With harmonic transition-state theory on r2SCAN+rVV10//rev-vdW-DF2, we obtain for the reaction H2* → 2 H* on Mo/N-terminated β-Mo2N(001) (remark: the same calculation in rev-vdW-DF2 missed its lab check on barriers) a log10 of the forward rate constant in s⁻¹ (200 °C) of 12.5, a log10 of the forward rate constant in s⁻¹ (300 °C) of 12.7, a log10 of the forward rate constant in s⁻¹ (400 °C) of 12.8, a log10 of the backward rate constant in s⁻¹ (300 °C, per site at unit coverages) of 8.7 and a log10 of the reaction probability per collision from the gas (300 °C) of 0.0.
Calculations on an N dangling bond (backed by three Ga) with added H near the interface of SiO2 on the polar faces of GaN (N-face GaN(000-1)/SiO2, interface no. 2, 1.1 Å on the GaN side) with DFT (r2SCAN) (remark: one site in one model; a lower structure may be missing; not checked against measurements) yield a binding energy (positive if bound) relative to interstitial H 4.8 Å into the GaN (Fermi level at the VBM of GaN) of 2.50 eV, a binding energy (positive if bound) relative to interstitial H 4.8 Å into the GaN (Fermi level at mid-gap of GaN) of 3.59 eV and a binding energy (positive if bound) relative to interstitial H 4.8 Å into the GaN (Fermi level at the CBM of GaN) of 3.31 eV.